Computed values

Calculations on chalcopyrite CuGaTe2 (I-42d) with r2SCAN+rVV10 yield a me* (∥ ab) of 0.096 m₀ and an electron effective mass along [001] of 0.098 m₀. With DFT-r2SCAN, we obtain for monoclinic AgGaO(SO4) (C2/c) a calculated band gap of 2.6 eV. Calculations on trigonal Ta-V-W compound TaV8W3 (P3m1) with DFT-r2SCAN yield an average interband dielectric loss factor ε″ over the 800–2500 nm band of 41. With DFT-r2SCAN, we obtain for monoclinic sodium chromium fluoride Na2CrF8 (C2/m) an average spin moment per Cr atom including induced moments of 2 μB. Calculations on rhombohedral radium strontium sulfide RaSrS2 (R-3m) with r2SCAN+rVV10 yield a calculated smallest direct gap of 2.88 eV and a calculated band-gap energy (incl. SOC) of 2.62 eV. Calculations on the 119Sn Mössbauer parameters of monoclinic Ba-Zn-Sn compound Ba2ZnSn2 (C2/m) with DFT-r2SCAN yield an average Mössbauer isomer shift (IS) referenced to CaSnO3 or SnO2 of 2.02 mm/s. Calculations on AuSb4 (P21/c) with r2SCAN+rVV10 yield an ε2^inter(0.5 eV) of 45, an ε2^inter(0.75 eV) of 41, an ε2^inter(1 eV) of 38, an ε2^inter(1.25 eV) of 32, an ε2^inter(1.5 eV) of 27 and an ε2^inter(2 eV) of 25. With DFT-r2SCAN, we obtain for Nb6CP2 (C2/m) an incompressibility of 217 GPa. Calculations on cubic Zr-Fe-Ga compound ZrFe4Ga (F-43m) with DFT-r2SCAN yield an average net Bader charge per Zr atom of 1.44 e, an average net Bader charge per Fe atom of -0.34 e and an average net Bader charge per Ga atom of -0.09 e. Calculations on MgGeF4 (C2) with r2SCAN+rVV10 yield an effective electron mass in the b direction of 0.95 m₀, an electron effective mass at 4° from the c axis of 2.1 m₀ and an effective mass of conduction electrons along a direction inclined 4° to the reciprocal lattice vector a* of 18 m₀. Calculations on monoclinic Sr-Au-Zn compound Sr3Au4Zn7 (C2/m) with DFT-r2SCAN yield a Sr-4d N(EF) per eV per Sr atom of 0.56, an Au-5d N(EF) per eV per Au atom of 0.051 and a Zn-3d N(EF) per eV per Zn atom of 0.005. Calculations on monoclinic Ba2CaCuSb2F14 (C2/c) with DFT-HSE06 yield a calculated band gap of 4.2 eV.